Calculated properties

With r²SCAN, we obtain for interstitial O in amorphous In-Ga-O with an In/Ga atomic ratio of 1/1 (where, in charge state 0, a peroxide bond joins an O lying 1.94 Å from Ga and 2.27 Å from In to an O lying 1.89 and 2.07 Å from two Ga atoms) (remark: a learned potential made the glass; not checked against measurements, and a related check on crystals missed; a single hole may be bound too weakly; one site in one model) an E_c − ε(0/−) of 0.18 eV, an E_c − ε(−/2−) of 0.80 eV, an ε(0/−) − E_v of 1.42 eV and an ε(−/2−) − E_v of 0.80 eV.
Calculations on H_i defect in amorphous In-Sn-Zn oxide, cation ratio In:Sn:Zn = 4:1:1 (model 4 (150 atoms/cell)) with r²SCAN (remark: a learned potential made the glass; not checked against measurements; the RPA puts such levels lower in energy; the trap may ionise in a larger cell) yield a +1/-1 transition level depth below the conduction band edge, from the global-minimum site of each charge state of -1.14 eV.